Calculated properties

HSE06 on r2SCAN geometries gives an In atom (bonded to 6 O; to 5 O without the defect; 2.63 Å from the defect) at interstitial H (charge -1; as a hydroxyl; nearest metals In at 2.4 Å, In at 2.6 Å, In at 2.6 Å, In at 2.9 Å and In at 3.0 Å) in amorphous In-Zn oxide (In:Zn = 5:1) (remark: such values missed their lab check, which had only other elements; a learned potential made the glass; it may ionize in a larger cell; metals trap two of the electrons, and in HSE06 such forms are almost never as stable as charge +1; includes a lasting rearrangement of the glass) a C_Q(¹¹⁵In) of 111 MHz.

HSE06 on r2SCAN geometries gives an O atom (bonded to 2 In and 1 Zn; 3.13 Å from the defect) at an O vacancy (charge 0; the missing O was bonded to 1 In, 1 Ga and 1 Zn; nearest metals Ga at 1.5 Å, In at 1.7 Å, Zn at 2.3 Å, In at 3.2 Å and Zn at 3.4 Å) in amorphous In-Ga-Zn-O (In:Ga:Zn = 4:2:3) (remark: such values missed their lab check; a learned potential made the glass) a C_Q(¹⁷O) of 5.03 MHz.

B2GP-PLYP-D3(BJ)//ωB97X-D3(BJ) gives the gas-phase ion-pair formation e⁻ + SnMe2(tBu) → SnMe(tBu)⁺ + CH3⁻ + e⁻ (remark: not checked against measurements) a thermodynamic threshold (T = 0 K) of 8.83 eV.

PBEsol (partly with r2SCAN force constants) + T-matrix and Boltzmann transport predicts that a H dopant on an As site (HAs) in cubic boron arsenide (charge state 0, optimized geometry with off-center H) (remark: the same calculation in r2SCAN missed its lab check; rough, as it's largely extrapolated to long waves; from a small supercell, whose images affect the defect strongly) has a κ_lat(300 K) at a defect concentration of 1×10²¹ cm⁻³ of 32.4 W/m-K.

HSE06-D3(BJ)//r2SCAN+rVV10 gives the etch step *Sr + *OH + HF(g) + NH3(g) → *Sr-F + H2O(g) + NH3(g) (HF turning OH into H2O, with NH3 as the proton's relay, with its F going to Sr) on hydroxylated tetragonal SrTiO3(001), SrO-ended, with 3.3 OH that bridge two Sr and 3.3 lattice OH per nm² (1.21 nm² supercell) (remark: not checked against measurements; the surface is metastable, as it has a lower form) a joint adsorption energy of both molecules prior to reaction, with negative values for bound states of -1.44 eV, a reaction energy from the separated reactants to the separated products of -0.75 eV, a reaction energy from the separated reactants to the adsorbed products, before desorption of -1.99 eV and a desorption energy (E_des) of both product molecules of 1.25 eV.

DD-r2SCAN gives the C-H pair (C(Si)–H(i)) in 4H-silicon carbide (hexagonal Si site, spin moment 0 μB in charge state +1 and 1 μB in charge state 0, metastable in charge state +1) (remark: such values missed their lab check) a full width at half maximum of the emission band at 0 K for electron capture at charge +1 of 0.41 eV and a PL FWHM (0 K, hole capture, initial charge 0) of 0.42 eV.

B2GP-PLYP-D3(BJ)//ωB97X-D3(BJ) predicts that the gas-phase ion-pair formation e⁻ + SeCl(SMe) → Se(SMe)⁺ + Cl⁻ + e⁻ (remark: not checked against measurements) has a thermodynamic threshold (T = 0 K) of 7.23 eV.

ωB97M-V//ωB97X-D3(BJ) gives the gas-phase ligand exchange WH2Cp2 + AlH3 → WH3Cp + AlH2Cp (remark: not checked against measurements; strong spin-orbit coupling is left out) an enthalpy of the activated complex at 298 K relative to the separated-reactant asymptote (triplet route, elementary step 1 of 2) of 87.9 kJ mol⁻¹.

r2SCAN-D4//PBE0-D3(BJ) gives the gas-phase reaction MgCp(hmds) → MgCp + hmds (hmds: bis(trimethylsilyl)amido) (remark: not checked against measurements) an enthalpy of bond dissociation at 298 K of 373.5 kJ mol⁻¹.

BEEF-vdW on rescaled rev-vdW-DF2 geometries gives the Si-terminated C54 TiSi2(111) slab with Ru substituted at one Si site 0.6 Å below the surface (Ru relaxes to an off-site position, axes chosen so that a < b < c) (remark: the same calculation in rev-vdW-DF2 missed its lab check on pure metals; the clean surface is partly reconstructed; metastable, as a structure with a displaced host atom lies lower) a formation energy of substitutional Ru on the Si site (referenced to the elemental solids) of 1.06 eV and a ΔE_seg (this site minus the equivalent site at 4.4 Å depth) of 0.02 eV.

HSE06 on r2SCAN+rVV10 geometries predicts that polar orthorhombic (Pca21) HfO2 with Ce on 3.12% of the cation sites (zero stress, one Hf31CeO64 SQS supercell, coherent switching path through the t-phase) (remark: not checked against measurements) has a ferroelectric switching energy barrier of 73.1 meV per formula unit.

DFT-PBEsol predicts that Sc substituting for Al at the asymmetric 35.4° grain boundary (1 -4 1)/(-11 -4 5) (Σ27) in L12 Al3Sc (antisite coverage 3.76 atoms/nm², most stable arrangement identified) (remark: not checked against measurements) has a mean energy change per antisite atom on segregation from a substitutional site in bulk Al3Sc (negative if bound) of -1.15 eV.

BEEF-vdW on rescaled rev-vdW-DF2 geometries gives S in place of one Si atom 3.1 Å below the Ni-terminated δ-Ni2Si(100) surface (axes b < a < c) (remark: the same calculation in rev-vdW-DF2 missed its lab check on pure metals; the clean slab may be magnetic) a substitution energy of S for Si (S referenced to gas-phase H2S minus H2, Si to solid Si) of 1.65 eV.

RPBE//rev-vdW-DF2 gives the reaction CH2C(C)CH2* → CH2CCH2* + C* on Al-terminated θ-CuAl2(001) (remark: not checked against measurements; the surface itself rearranges) a ΔE of reaction with adsorbates at infinite separation of 0.52 eV.

DFT-PBEsol gives an Al dopant on a B site (AlB) in c-boron nitride (charge state q = 0) a direction-independent on-site spring constant k of aluminum of 37.4 eV/Å².

rev-vdW-DF2 gives chain-C6 adsorbed on Al-terminated RuAl(100) (chain-C6: a chain of bare carbon atoms) a net Bader charge of the adsorbate of -2.43 e, a change in work function due to adsorption of one adsorbate per 1.07 nm² of 0.88 eV and an upper end of the adsorbate's harmonic vibrational spectrum of 1955 1/cm.

r2SCAN ΔSCF on r2SCAN+rVV10 geometries gives a C atom (bonded to H, 2 C and Hf; one of 5 alike) of intact adsorbed HfCp(NMe2)3 on Mo(110) surface with a 1/2 ML (2×1) oxygen overlayer in threefold sites (at a coverage of 0.89/nm²) (remark: not checked against measurements; at best metastable, as a reacted form is lower) an initial-state part of the C 1s shift (relative to C bonded to H, 2 C and Hf in gaseous HfCp(NMe2)3, after adding the adsorbate-free surface's work function) of 1.47 eV.

scalar-relativistic Hartree-Fock gives a neutral Li atom interacting with a neutral Cr atom in vacuum (lowest electronic state found, relative to the separated-atom limit) (remark: not checked against measurements) a pair interaction energy at an interatomic distance of 1.3 Å of 7.086 eV, a pair interaction energy at an interatomic distance of 1.4 Å of 5.273 eV, a pair interaction energy at an interatomic distance of 1.5 Å of 4.002 eV, a pair interaction energy at an interatomic distance of 1.6 Å of 3.066 eV, a pair interaction energy at an interatomic distance of 1.8 Å of 1.786 eV and a pair interaction energy at an interatomic distance of 2 Å of 0.982 eV.

LC-ωPBE-D3(BJ)/SMD//B3LYP-D4 with no outer waters predicts that the aqueous conversion of [Ti(C4H5O4)(OH)3(H2O)] (distorted octahedral, singlet, ligand bound by 2 carboxyl O, protonated at carboxyl O) to [Ti(C4H4O4)(OH)2(H2O)] (trigonal bipyramidal, singlet, ligand bound by 2 carboxyl O) (balanced by liquid water; ligand, in any protonation state: succinate) (remark: not checked against measurements) has a standard Gibbs free energy change at 25 °C of 9.8 kJ mol⁻¹.

DFT-PBEsol predicts that the band of the bend of OH bonded to Si (3 modes per cell) at the reacting site before the step O-HfCl3* + N2H4 → O-HfCl2(NHNH2)* + HCl (earlier: HfCl4 binds at O-H and loses Cl as HCl) on α-cristobalite SiO2(101) surface with 4.9 single silanol groups per nm² (1.6 nm² surface cell) (remark: not checked against measurements; rough, from few k-points) has a per-cell infrared absorption intensity summed over x and y in the surface plane of 370 km/mol.

r2SCAN+rVV10 gives RuO4 adsorbed on a full inhibitor layer of butanethiol (bound by BuSH → C4H9S* + ½ H2; 5.7 per nm²) on clean Ru(0001) (surface cell area 1.57 nm²) (remark: it binds more strongly between the inhibitors; the adsorbed precursor is ionized, so this holds only at about one per cell) a d_min(O_molecule–H_inhibitor) of 2.22 angstrom, a vertical position of the precursor's Ru atom relative to the topmost non-hydrogen atom of the unperturbed layer, positive above of 0.6 angstrom and a total Bader charge of the adsorbed molecule of -0.70 e.

r2SCAN+rVV10 predicts that a freestanding (111)-oriented monoclinic ZrO2 (P21/c) thin film with a thickness of 5 cation layers (2 Cl in place of one O, substitution density 1 per 49 Å² on each surface) (remark: the same calculation in HSE06 missed its lab check; the k-mesh can miss a band edge) has an ionisation energy I from bulk Ev at the face with higher E_vac of 8.58 eV and a depth of the bulk valence band maximum below the lower of the two surface vacuum levels of 8.21 eV.

B2GP-PLYP-D3(BJ)//ωB97X-D3(BJ) predicts that the gas-phase dissociative electron attachment e⁻ + AlCl(NMe2) → Al(NMe2) + Cl⁻ (remark: not checked against measurements) has a thermodynamic threshold (T = 0 K) of -0.18 eV.

r2SCAN on HSE06 geometries gives Na on Hf's site in monoclinic HfO2 (P21/c) (charge -2, spin 1/2, about C1 symmetry, nucleus: O with 2 Hf at 2.04 to 2.10 Å, 1 O at 2.15 Å and 1 Na at 2.36 Å, with the most spin) (remark: this charge is never the stable one; in a test radical the isotropic part was over 25% off the all-electron value) an isotropic hyperfine parameter a for ¹⁷O of -78.5 MHz and an anisotropic ¹⁷O hyperfine coupling constant b (A∥ = a + 2b) of -104 MHz.

rev-vdW-DF2//r2SCAN+rVV10 predicts that the reaction AsH2C(CH3)3(g) → AsHC(CH3)3* + H* (dissociative adsorption; AsHC(CH3)3 goes to the Al atom and H to the As atom) at two bonded surface atoms (bare Al and bare As) on clean AlAs (110) facet (1.36 nm² supercell) (remark: r2SCAN+rVV10 missed its lab check on barriers) has an activation energy with respect to the adsorbed reactant of 1.15 eV, a transition-state energy relative to the separated reactants of 0.15 eV and a barrier for the reverse reaction of 0.87 eV.

rev-vdW-DF2 predicts that an ordered monolayer of the alkene C8H8 (Si-H* + R-CH=CH2 → Si-CH2CH2R*, R = phenyl) on H-terminated Si(111) (one H per surface Si atom) (coverage 3.91 molecules nm⁻², 2 per surface cell) (remark: not checked against measurements) has a monolayer formation energy per molecule from the uncoated substrate and the vapor (negative values favorable) of -1.68 eV and a monolayer formation energy per unit area from the uncoated surface and the gas (negative if favourable) of -6.6 eV/nm².

DFT-HSE06 gives a Ge atom (bonded to 1 H at 1.53 Å, 1 Si at 2.34 Å and 2 Ge at 2.46 to 2.48 Å; 0.5 Å into the Si0.25Ge0.75 from the interface) in a stack of SiO2 on relaxed Si0.25Ge0.75(001) (remark: one small model of the interface; the alloy is an ordered stand-in) a ground-state Ge partial charge from intrinsic atomic orbitals of -0.01 e.

PBE0-D3(BJ) predicts that the gas-phase reaction GeMe3(iPr) → GeMe3 + iPr has an enthalpy of bond dissociation at 298 K of 293.3 kJ mol⁻¹ and an entropy of reaction at 298 K and 1 bar of 192 J/(mol K).

ωB97M-V//ωB97X-D3(BJ) gives gaseous Mo(NH2)3 (name: triamidomolybdenum) (remark: not checked against measurements) a VIE of 8.08 eV, an ionization energy (adiabatic) of 6.74 eV, an EA_ad of 0.27 eV and a vertical photodetachment energy of the anion of 0.23 eV.

optB88-vdW//rev-vdW-DF2 gives zirconium triiodide (P63/mcm) (remark: not checked against measurements; has imaginary modes) a harmonic formation enthalpy at 298 K relative to solid Zr and gaseous I2 at 1 bar of -1.324 eV atom⁻¹.

DD-r2SCAN predicts that P on Si's site next to interstitial H in beta-Si3N4 (P63/m) (net spin 1 μB at charge +1 and 0 μB at charge 0) (remark: it has rearranged away from the named sites; one charge is never the lowest (negative U)) has a mass-weighted structural difference ΔQ = (Σ mi ΔR_i²)^½ between charge states +1 and 0 of 1.93 amu^½ Å and a maximum atomic displacement between charge states +1 and 0 of 0.56 angstrom.

RPBE predicts that the Σ35 (513)[11-2] symmetric tilt grain boundary in fcc Ir (remark: the same calculation in r2SCAN missed its lab check) has a σGB (grain boundary energy) of 1.489 J/m^2.